Compound & Space group & System & Functional & Remark & Result & experimental value \\
\hline
Ca$_{8}$PN$_{4}$ & F$\bar{4}$3m & - & HSE06 & - & DOS within ~0.4 eV of E$_{F}$ 0.192 states/eV per atom & - \\
BaCrO$_{4}$ & I4$_{1}$/amd & - & PBEsol & - & average ε$_{∞}$ 3.340; mean long-wavelength refractive index 1.827; refractive index difference n$_{e}$ − n$_{o}$ 0.168 & BaCrO4 (hashemite, Pnma): refractive index = 1.96 (at 589 nm, orthorhombic) \\
AuSn4 & I41/a & (110) surface, 8.8 Å film & PBEsol & - & DOS within ~0.2 eV of E$_{F}$ 0.451 states/eV per atom & - \\
Ni$_{8}$N & Fm$\bar{3}$m & point defect Co$_\text{Ni}$ (13-fold site), 1 in 32 & PBEsol & - & substitution energy E$_{sub}$ 0.01 eV & - \\
MgIn$_{2}$SnO$_{6}$ & R3 & neutral point defect Mg$_\text{Sn}$, 40-atom cell & SCAN & - & net spin magnetization integrated over the cell 2 μB; highest spin magnetic moment among all atomic sites 0.266 μB & - \\
Ti$_{2}$TaZn$_{6}$ & P6/mmm & - & r2SCAN+SOC & - & DOS within ~0.4 eV of E$_{F}$ 0.619 states/eV per atom & - \\
CaPt$_{3}$PdB & P6/mmm & - & PET-OMat-S (machine-learned potential) & - & elastic tensor component C$_{44}$ 41.87 GPa; ν$_{VRH}$ 0.328 & - \\
Ti$_{3}$Co$_{5}$Al$_{2}$ & P4/mmm & - & r2SCAN & doubtful & Voigt–Reuss–Hill shear modulus 105.1 GPa; VRH-averaged elastic modulus E 262.0 GPa; elastic tensor component C$_{11}$ 294.8 GPa; elastic tensor component C$_{12}$ 115.5 GPa; elastic tensor component C$_{13}$ 105.0 GPa; elastic tensor component C$_{33}$ 306.2 GPa & - \\
MgHgZnTe$_{3}$ & Cm & - & r2SCAN & - & average volume per atom 32.5 Å3/atom & - \\
Hf$_{2}$MoZn$_{2}$ & Cmmm & - & PBEsol & - & Debye temperature Θ$_{D}$ from the average sound velocity 233.0 K & - \\
Cd$_{2}$SSe & Pmm2 & point defect In$_\text{Cd}$ (site 5 of 6), 1 in 16 & PET-OMat-S (machine-learned potential) & - & substitution energy E$_{sub}$ 0.42 eV & - \\
ZrMo$_{2}$O$_{8}$ & P$\bar{3}$m1 & - & SCAN+rVV10 & doubtful: it relaxed to a cell whose proportions differ from the given one's by over 8% & E$_{f}$ -2.60 eV atom⁻¹ & - \\
PtPd2Ge4 & R-3m & - & PET-MAD-S 1.6 (machine-learned potential) & - & elastic tensor component C$_{44}$ 35.51 GPa; ν$_{VRH}$ 0.368; polycrystalline longitudinal sound velocity 4.045 km/s; transverse acoustic velocity v$_{T}$ in polycrystalline form 1.851 km/s; Debye temperature Θ$_{D}$ from the average sound velocity 239.1 K & - \\
CoAu$_{2}$AgIn(11$\bar{2}$0) slab & P3m1 & 8.7 Å film & r2SCAN & doubtful: the cells may differ in a second way, such as a distortion that only some of them made, so their differences needn't come from the stated change & vacuum work function 4.52 eV & - \\
SbGaSe2Te & - & sheet & TASK & doubtful & ionisation energy 5.64 eV & - \\
PdTaF$_{6}$ & - & point defect Cl$_\text{F}$ (site 1 of 2) in a sheet, 1 in 24 & vdW-DF3-opt1 & doubtful: it includes the strain energy of another functional's geometry & substitution energy E$_{sub}$ 1.71 eV & - \\